First-principles data

According to MACE-MPA-0 (machine-learned potential), a neutral missing In atom (site 1 of 7) in In7P2As2Sb3 (space group P1, No. 1) (pure-element reservoirs, 28-atom supercell) has a defect formation enthalpy ΔH_f of 1.84 eV. At the DFT-PBEsol level, Mg2HgZnS4 (space group I-42m, No. 121) shows an average electron effective mass of 0.19 m_0.